* OH-terminated amorphous SiO2 (4.1 OH nm⁻²), Cl atom (in Cl2Ta; bonded to Ta) of the adsorbed product of the step O-H* + (O)2TaCl3* → (O)3TaCl2* + HCl (earlier: TaCl5 binds at O-H and loses Cl as HCl, then the grafted group loses Cl as HCl to another O-H), areal coverage of 0.69 per square nanometer: r²SCAN ΔSCF on r²SCAN+rVV10 geometries (remark: not checked against measurements; one small patch, and a learned potential made the glass; the surface is metastable, as it has a lower form; the product may have lower forms) Cl 2p3/2 CLS relative to gas-phase TaCl5 (Cl bonded to Ta, averaged over 5 atoms) -0.22 eV, initial-state contribution to the Cl 2p3/2 core-level shift relative to Cl bonded to Ta in gaseous TaCl5, a mean over 5 such atoms 0.21 eV, final-state (screening) contribution to the Cl 2p3/2 binding-energy shift relative to Cl bonded to Ta in gaseous TaCl5, averaged over 5 such atoms -0.43 eV
* niobium diboride in P6/mmm, Li diffusing by the vacancy mechanism, occupying the Nb lattice site, associated with a missing Nb atom: DFT-r2SCAN (remark: not checked against measurements; the ideal crystal is unstable in this method) vacancy–solute binding energy, positive for attraction 0.02 eV
* the aqueous cleavage of the Si-O bond of SiH2(GeH3)-OH (a cluster model of SiGe) by H3PO4, 3 further explicit waters, etchant at 1 mol/L, direct path with no adduct: ωB97M-V/SMD//B3LYP-D4 (remark: this method missed its lab check) gas-phase ΔEel part of the activation Gibbs energy at 25 °C 23.5 kJ mol⁻¹, continuum solvation contribution to the Gibbs energy of activation at 25 °C -9.9 kJ mol⁻¹, ZPE contribution to ΔG‡ at 25 °C 0.9 kJ mol⁻¹, thermal enthalpy contribution to ΔG‡ at 25 °C -2.2 kJ mol⁻¹, −TΔ‡S (25 °C) 55.1 kJ mol⁻¹
* 2×1-reconstructed Si(100) surface with each dimer atom capped by a single hydrogen atom, reaction Si-H* + SiMe3(NHSiMe3) → Si-NHSiMe3* + SiHMe3 (ligand's swap with surface hydrogen), slab area 1.18 nm² per cell: RPBE//r²SCAN+rVV10 (remark: not checked against measurements) reactant adsorption energy (negative if bound) 0.38 eV, final-state energy with the by-product desorbed, referenced to the isolated reactants 0.48 eV, ΔE_rxn from separated reactants to products still adsorbed on the surface 0.75 eV, energy required to desorb the gaseous product -0.27 eV
* pyridine adsorbed on GaAs(100)-(2×2), ending in As dimers with one H each, molecularly adsorbed at 0.78 per nm²: r²SCAN+rVV10 adsorbate net charge from Bader analysis 0.01 e, adsorption-induced vacuum level shift -0.67 eV
* reaction Rh(C2H4)2(acac)* → Rh(CH3C(O)CHC(CH2)O)(C2H4)2* + H* on Rh(111) precovered with 10.2 H per nm², 1.57 nm² cell, acac: acetylacetonate: RPBE//rev-vdW-DF2 ΔΔE_TS (covered − clean, each vs. gas phase) 0.44 eV
* amorphous In-Ga-Zn oxide (In:Ga:Zn = 3:2:1), Ga atom (bonded to 4 O; 2.74 Å from the defect) at interstitial H (charge -1; as H on metal; nearest metals In at 1.8 Å, Zn at 2.1 Å, Ga at 2.7 Å, Zn at 3.1 Å and Ga at 3.5 Å): HSE06 on r²SCAN geometries (remark: such values missed their lab check; a learned potential made the glass; usually not the lowest form at this charge) C_Q(⁷¹Ga) 19.9 MHz
* anatase titanium dioxide in I41/amd, point defect Mn_Ti, charge +1, spin 2, about Cs symmetry, nucleus: Mn with 6 O at 1.84 to 1.94 Å, part of the defect and with the most spin: DFT-HSE06 (remark: transition-metal guests' couplings missed their lab check; a lower, rearranged state exists; a state with opposed spins is lower; the ground state is unsure; the orbital term is left out, and may be large) manganese-55 hyperfine tensor eigenvalue closest to zero -98.5 MHz, intermediate-magnitude principal value of the ⁵⁵Mn hyperfine tensor -103 MHz, strongest principal component of the manganese-55 hyperfine interaction -106 MHz, core-polarization (CP) term of the ⁵⁵Mn isotropic HFCC -182 MHz
* HfO2(-111) (monoclinic, clean surface), surface Hf atom (bonded to 6 O, and to F of the adsorbate; 1.1 Å below the adsorbate-free surface's top heavy atom) beside intact adsorbed CHF3, areal coverage of 0.76 per square nanometer: r²SCAN ΔSCF on r²SCAN+rVV10 geometries (remark: its lab check passed, but had no case like this; less sure for a transition metal in a compound) ΔBE(Hf 4f7/2) vs. the substrate peak 0.30 eV, initial-state Hf 4f7/2 chemical shift referenced to the substrate signal 0.20 eV, final-state (screening) contribution to the Hf 4f7/2 binding energy shift from the substrate line 0.10 eV
* sinoite (disilicon dinitride oxide), (P_Si–C_N) defect complex, charge state -1, total spin 1/2, approximate point group C1: DD-PBE0 on HSE06 geometries (remark: this charge is never the stable one) combined contribution of all carbon atoms to the net spin magnetisation 0.02 electrons, combined contribution of all nitrogen atoms to the net spin magnetisation 0.28 electrons, combined contribution of all oxygen atoms to the net spin magnetisation 0.18 electrons, combined contribution of all phosphorus atoms to the net spin magnetisation 0.46 electrons, combined contribution of all silicon atoms to the net spin magnetisation 0.06 electrons
* AlN (wurtzite), Zn content 4.17% and Ge content 4.17% of cation sites, σ = 0, Al44Zn2Ge2N48 SQS (one configuration), homogeneous P reversal, wurtzite → h-BN-like → inverted wurtzite: r²SCAN+rVV10 mean anion displacement relative to the cations 1.189 Å, average effective charge carried by an anion during switching -2.97 e
* amorphous oxide with a metal composition of In:Ga:Zn = 3:1:1, In atom (bonded to 4 O; to 5 O without the defect; 2.57 Å from the defect) at an O vacancy holding one H (charge +1; as H on metal; the missing O was bonded to 4 In; nearest metals In at 2.1 Å, In at 2.2 Å, In at 2.6 Å, In at 2.6 Å and In at 3.7 Å): DFT-r2SCAN (remark: not checked against measurements; a learned potential made the glass; without the cell's charged background, about 0.2 eV higher per unit of positive charge; with the core hole its sign may differ) initial-state In 1s binding energy relative to the average for indium in the defect-free film 0.60 eV, initial-state In 1s core-level binding energy shift relative to the same atom in the defect-free structure 0.27 eV
* amorphous phase of Ru35W65, quenched from the melt, no thermal motion: r²SCAN + Kubo-Greenwood on PBEsol geometries (remark: this method missed its lab check on glasses; one sample is partly crystalline; a learned potential made the glass) residual resistivity 126 micro-ohm cm
* zinc-blende InP in F-43m, O on P's site next to Si on In's site, charge +1, spin 1/2, about Cs symmetry, nucleus: In with 4 P at 2.55 to 2.59 Å, 4.19 Å from the atom with the most spin, mean of 2 alike: PBEsol on HSE06 geometries (remark: this charge is never the stable one; the isotropic part lacks core polarization) isotropic part of the ¹¹⁵In hyperfine interaction 67.4 MHz, anisotropic ¹¹⁵In hyperfine interaction constant b (A∥ = a + 2b) 2.63 MHz
* amorphous In-Ga oxide (In:Ga = 1:1), O atom (bonded to 2 In and 1 Ga; 3.06 Å from the defect) at an O vacancy (charge 0; the missing O was bonded to 1 In and 2 Ga; nearest metals In at 1.3 Å, Ga at 1.6 Å, In at 3.5 Å, Ga at 3.5 Å and Ga at 3.5 Å): HSE06 on r²SCAN geometries (remark: such values missed their lab check; a learned potential made the glass; includes a lasting rearrangement of the glass) ¹⁷O C_Q 6.29 MHz
* amorphous oxide with a metal composition of In:Ga:Zn = 1:3:2, O atom (neighbours Ga at 1.85 Å (which has 4 O), Ga at 1.89 Å (4 O), Ga at 1.98 Å (5 O), In at 2.49 Å (6 O); 2.43 Å from the defect) at an O vacancy (charge +2; the missing O was bonded to 1 In, 2 Ga and 1 Zn; nearest metals In at 2.0 Å, Ga at 2.3 Å, Zn at 2.4 Å, Ga at 2.4 Å and In at 2.7 Å), spectral broadening 1 eV, measured ZnO peak used as the energy calibration standard: r²SCAN with a full core hole (remark: such values missed their lab check; a learned potential made the glass; includes a lasting rearrangement of the glass) O K-edge XANES onset energy at σ = 0.25 Mb 533.14 eV, E_centroid (O K-edge XAS, 528–548 eV) 539.07 eV, oxygen K-edge absorption peak energy (1st of 3 peaks) 534.9 eV, photon energy of O K-edge absorption peak 2 of 3 537.9 eV, O K-edge XANES peak position (peak 3 of 3) 542.5 eV
* reaction CHCHCH* → C2H2* + CH* on Si/Ti-terminated C54-TiSi2(131) (axes a < b < c): rev-vdW-DF2 (remark: not checked against measurements) reaction energy relative to isolated adsorbed species, without coadsorbate interactions 0.02 eV
* Al4Sb3As in P-43m, interstitial Zn, an ordered alloy: r²SCAN+rVV10 with HSE06 band edges (remark: a charge may not be stable; a lower state may be missing; spin-orbit coupling matters here, and is left out) (+2/+1) charge transition level above the VBM 0.24 eV, (+2/+1) charge transition level below the CBM 1.19 eV
* heavily Ti-doped In2O3 (Ia-3) with 1.56% substitution on the In sublattice (4.8×10²⁰ cm⁻³), neutral dopants periodically arranged on sites of symmetry 2 with 6-fold oxygen coordination, undoped lattice constants from r2SCAN, SOC omitted: DFT-r2SCAN (remark: not checked against measurements; another form is close in energy, and other methods may prefer it) impurity potential seen by electrons 0.99 eV from EC at a crystal momentum transfer of 0.54 Å⁻¹ (rms matrix element × V_cell) 83 eV Å³
* monoclinic zirconia, (Ti_Zr–La_Zr) defect complex, charge 0, spin 1/2, about C1 symmetry, nucleus: Zr with 7 O at 2.02 to 2.36 Å, 2.18 Å from the atom with the most spin: DD-PBE0 on HSE06 geometries (remark: a lower, rearranged state exists; the isotropic part lacks core polarization) ⁹¹Zr anisotropic hyperfine coupling constant b (A∥ = a + 2b) -0.57 MHz
* gaseous Pt(PF3)3, name: tris(trifluorophosphine)platinum: binary-encounter-Bethe (BEB) theory on G0W0 levels//ωB97X-D3(BJ) (remark: not checked against measurements) total electron-impact ionization cross section at 10 eV 0.0980 Å², total electron-impact ionization cross section at 12 eV 0.896 Å², total electron-impact ionization cross section at 15 eV 2.28 Å², total electron-impact ionization cross section at 20 eV 5.61 Å², total electron-impact ionization cross section at 30 eV 12.9 Å², total electron-impact ionization cross section at 50 eV 20.2 Å²
* Ge(111) with a monolayer of H in on-top sites (one per top-layer Ge), recoil ejection of H from the surface, H recoil perpendicular to and away from the surface, outermost site, 1 H–Ge surface bond, cell area 1.25 nm², 0 K: r²SCAN molecular dynamics (remark: not checked against measurements) estimated outward kinetic energy of the ejected H atom after a recoil of 3.255 eV 0.08 eV, estimated outward kinetic energy of the ejected H atom after a recoil of 4.724 eV 1.56 eV
* the aqueous cleavage of the Ti-O bond of Ti(OH)F2-OTi(OH)3 (a cluster model of TiO2) by HF2⁻, 3 further explicit waters, etchant at 1 mol/L, a path on which the metal first binds the new group: ωB97M-V/C-PCM//B3LYP-D4 (remark: this method missed its lab check; includes the metal's uptake of water; the metal may hold too few waters; forms with a further bridge, which can be much lower, were left out) free-energy change from the separated reactants to the third intermediate at 25 °C (scissile bond intact, incoming non-water group coordinated to the metal) -79.1 kJ mol⁻¹, ΔG_TS4 relative to the sum of the isolated reactants (Ti-O scission, T = 25 °C) -41.9 kJ mol⁻¹, free energy of the product complex with respect to the isolated reactants at 25 °C -72.8 kJ mol⁻¹
* rocksalt magnesium oxide, point defect Hg_Mg, charge +2, spin 1, about Oh symmetry, nucleus: Mg with 6 O at 2.03 to 2.13 Å, 4.29 Å from the atom with the most spin, mean of 6 alike: r²SCAN on HSE06 geometries ²⁵Mg nuclear quadrupole coupling constant 1.84 MHz, spin-up minus spin-down electron count in the atom's Voronoi cell 0.007 electrons